DFT results

compound & space group & system & theory & remark & result \\
\hline
tantalum disilicide & P6$_2$22 & Na dissolved, element-rich limits at μ$_i$ = μ$_i$(pure element) or where a vacancy formation energy reaches zero, other compounds neglected & PBEsol on r2SCAN geometries & the same calculation in r2SCAN missed its lab check & activation energy for Si-vacancy-mediated diffusion at equilibrium under Ta-rich conditions, referenced to the most stable site 2.35 eV; equilibrium activation energy Q for diffusion via Si vacancies in the Si-rich limit, measured from its lowest-energy site 4.51 eV \\
titanium disilicide & Fddd & Ag dissolved, element-rich limits at μ$_i$ = μ$_i$(pure element) or where a vacancy formation energy reaches zero, other compounds neglected & optB86b-vdW on r2SCAN geometries & the same calculation in r2SCAN missed its lab check & activation energy for Si-vacancy-mediated diffusion at equilibrium under Ti-rich conditions, referenced to the most stable site 2.12 eV; equilibrium activation energy Q for diffusion via Si vacancies in the Si-rich limit, measured from its lowest-energy site 3.42 eV \\
MoSi2 & I4/mmm & dissolved Li, rich limits set by the pure elements or spontaneous vacancies, ignoring other compounds & r²SCAN & this method missed its lab check; may not be converged with the cell's size; this route is in doubt & activation energy for Si-vacancy-mediated diffusion at equilibrium under Mo-rich conditions, referenced to the most stable site 2.82 eV; equilibrium activation energy Q for diffusion via Si vacancies in the Si-rich limit, measured from its lowest-energy site 3.52 eV \\
nickel monosilicide & Pnma & Au dissolved, element-rich limits at μ$_i$ = μ$_i$(pure element) or where a vacancy formation energy reaches zero, other compounds neglected & PBEsol on r2SCAN geometries & the same calculation in r2SCAN missed its lab check & activation energy for Si-vacancy-mediated diffusion at equilibrium under Ni-rich conditions, referenced to the most stable site 2.27 eV; equilibrium activation energy Q for diffusion via Si vacancies in the Si-rich limit, measured from its lowest-energy site 4.65 eV \\
tungsten silicide & I4/mmm & Al dissolved, element-rich limits at μ$_i$ = μ$_i$(pure element) or where a vacancy formation energy reaches zero, other compounds neglected & r²SCAN & this method missed its lab check; may not be converged with the cell's size; this route is in doubt & activation energy for Si-vacancy-mediated diffusion at equilibrium under W-rich conditions, referenced to the most stable site 2.42 eV; equilibrium activation energy Q for diffusion via Si vacancies in the Si-rich limit, measured from its lowest-energy site 2.89 eV \\